Simulation summary

Within r2SCAN meta-GGA, a free-standing 0.57 nm thick (001) film of TaP (I41md) (4 atomic layers, unlike faces with the top one Ta-terminated, with 9 F atoms/nm² adsorbed in an ordered layer on the top face, 300 K, current along the more conductive in-plane <100> axis) (remark: not checked against measurements) is found to have a ballistic electrical conductance per unit transverse length of 5.77 G₀/nm, a ballistic conductance per unit cross-sectional area of 0.785 ×10¹⁵ S/m², a ballistic G/A as a fraction of the bulk value of 15.4 and a CRTA conductivity divided by the bulk value at identical τ of 13.0.

A free-standing 3.95 nm thick (110) film of OsSi (Pm-3m) (19 atomic layers, 300 K, current along [1-10]) was studied in PBEsol on rescaled r²SCAN geometries (remark: not checked against measurements), where its width-normalized ballistic conductance at ΔEF = -0.2 eV equals 22.6 G₀/nm, its width-normalized ballistic conductance at ΔEF = -0.1 eV equals 21.3 G₀/nm, its width-normalized ballistic conductance at ΔEF = +0.1 eV equals 18.6 G₀/nm and its width-normalized ballistic conductance at ΔEF = +0.2 eV equals 19.3 G₀/nm.

Within PBEsol on rescaled r²SCAN geometries, a free-standing 2.91 nm thick (10-10) film of Cu2Al3 (P-3m1) (25 atomic layers, both faces Al-terminated, 300 K, current along [0001]) (remark: not checked against measurements) is found to have a width-normalized ballistic conductance at ΔEF = -0.2 eV of 15.3 G₀/nm, a width-normalized ballistic conductance at ΔEF = -0.1 eV of 13.8 G₀/nm, a width-normalized ballistic conductance at ΔEF = +0.1 eV of 13.7 G₀/nm and a width-normalized ballistic conductance at ΔEF = +0.2 eV of 13.5 G₀/nm.

A self-supporting film (orientation (110), thickness 1.1 nm) of Al3Os2 (I4/mmm, #139) (at 300 K, for charge transport in the [1-10] direction in a slab of 5 atomic planes) was studied in r2SCAN meta-GGA (remark: not checked against measurements), where its width-normalized ballistic conductance at ΔEF = -0.2 eV equals 7.87 G₀/nm, its width-normalized ballistic conductance at ΔEF = -0.1 eV equals 8.86 G₀/nm, its width-normalized ballistic conductance at ΔEF = +0.1 eV equals 6.86 G₀/nm and its width-normalized ballistic conductance at ΔEF = +0.2 eV equals 5.96 G₀/nm.

A self-supporting film (orientation (001), thickness 0.59 nm) of tantalum arsenide (TaAs) (I41md, #109) (4 atomic layers thick, inequivalent surfaces, Ta-terminated top covered by an ordered hydrogen overlayer at 8.4 atoms nm⁻², T = 300 K, current ∥ the less conductive in-plane ⟨100⟩ axis) was studied in PBEsol on rescaled r²SCAN geometries (remark: not checked against measurements; functionals differ widely on its moments), where its ballistic electrical conductance per unit transverse length equals 3.12 G₀/nm, its ballistic conductance per unit cross-sectional area equals 0.415 ×10¹⁵ S/m², its ballistic G/A as a fraction of the bulk value equals 10.2, its CRTA conductivity divided by the bulk value at identical τ equals 4.62, its fraction of the ballistic conductance carried by the more conductive spin channel equals 56 % and its ballistic conductance ratio G/G_clean (same crystallographic direction) equals 0.900.

Within PBEsol + non-self-consistent spin-orbit coupling on rescaled r²SCAN geometries, a self-supporting film (orientation (110), thickness 1.06 nm) of purple plague (AuAl2) (Fm-3m, #225) (at 300 K, for charge transport in the [1-10] direction in a slab of 5 atomic planes) (remark: not checked against measurements) is found to have a width-normalized ballistic conductance at ΔEF = -0.2 eV of 8.68 G₀/nm, a width-normalized ballistic conductance at ΔEF = -0.1 eV of 9.03 G₀/nm, a width-normalized ballistic conductance at ΔEF = +0.1 eV of 7.65 G₀/nm and a width-normalized ballistic conductance at ΔEF = +0.2 eV of 7.45 G₀/nm.

A self-supporting film (orientation (001), thickness 0.4 nm) of diplatinum silicide (Pt2Si) (I4/mmm, #139) (3 atomic layers, Si-terminated on both sides, T = 300 K, transport along [010]) was studied in PBEsol on rescaled r²SCAN geometries (remark: not checked against measurements), where its width-normalized ballistic conductance at ΔEF = -0.2 eV equals 1.65 G₀/nm, its width-normalized ballistic conductance at ΔEF = -0.1 eV equals 1.54 G₀/nm, its width-normalized ballistic conductance at ΔEF = +0.1 eV equals 1.66 G₀/nm and its width-normalized ballistic conductance at ΔEF = +0.2 eV equals 1.71 G₀/nm.

Within PBEsol + non-self-consistent spin-orbit coupling on rescaled r²SCAN geometries, a self-supporting film (orientation (100), thickness 1.08 nm) of platinum dialuminide (PtAl2) (Fm-3m, #225) (7 atomic layers, Al-terminated on both sides, T = 300 K, transport along [001]) (remark: not checked against measurements) is found to have a ballistic electrical conductance per unit transverse length of 7.36 G₀/nm, a ballistic conductance per unit cross-sectional area of 0.528 ×10¹⁵ S/m², a ballistic G/A as a fraction of the bulk value of 0.607 and a CRTA conductivity divided by the bulk value at identical τ of 0.433.